Calculated properties

[DD-PBE0 on HSE06 geometries] baddeleyite-type HfO2, interstitial W, charge +3, spin 1/2, about C1 symmetry, nucleus: O with 3 Hf at 2.12 to 2.40 Å and 1 W at 2.13 Å, 2.13 Å from the atom with the most spin: isotropic hyperfine parameter a for ¹⁷O = -1.59 MHz, anisotropic part b of the ¹⁷O hyperfine interaction (A∥ = a_iso + 2b) = -4.04 MHz, ¹⁷O quadrupolar coupling constant CQ = -3.93 MHz, atomic spin population (Voronoi partitioning) = 0.032 electrons
[r2SCAN on HSE06 geometries] sapphire (Al2O3), substitutional Si on the Al site, charge 0, spin 1/2, about C3 symmetry, nucleus: O with 1 Si at 1.73 Å and 3 Al at 1.88 to 2.10 Å, 1.73 Å from the atom with the most spin, mean of 3 alike (remark: this charge is never the stable one; in a test radical the isotropic part was over 25% off the all-electron value): isotropic hyperfine parameter a for ¹⁷O = -93.9 MHz, anisotropic part b of the ¹⁷O hyperfine interaction (A∥ = a_iso + 2b) = -7.29 MHz
[PBEsol on HSE06 geometries] alpha-quartz SiO2 (P3221), Mg on Si's site next to N on O's site, charge +2, spin 1/2, about C1 symmetry, nucleus: O with 1 N at 1.47 Å, 1 Si at 1.70 Å and 1 Mg at 2.00 Å, 1.47 Å from the atom with the most spin: isotropic hyperfine parameter a for ¹⁷O = -0.81 MHz, anisotropic part b of the ¹⁷O hyperfine interaction (A∥ = a_iso + 2b) = -12.4 MHz, ¹⁷O quadrupolar coupling constant CQ = -9.76 MHz, atomic spin population (Voronoi partitioning) = 0.061 electrons
[HSE] InGaZnO4 (P2/m), Mg on Zn's site next to interstitial F, Ga and Zn ordered in rows, charge 0, spin 1/2, about C1 symmetry, nucleus: O with 1 Ga at 1.88 Å and 2 Zn at 1.97 to 2.02 Å, 2.27 Å from the atom with the most spin (remark: a lower, rearranged state exists): isotropic hyperfine parameter a for ¹⁷O = -75.0 MHz, anisotropic part b of the ¹⁷O hyperfine interaction (A∥ = a_iso + 2b) = -52.9 MHz, ¹⁷O quadrupolar coupling constant CQ = -4.31 MHz, ηQ = 0.83, atomic spin population (Voronoi partitioning) = 0.317 electrons, s-orbital spin population in the atom's PAW sphere = 0.011 electrons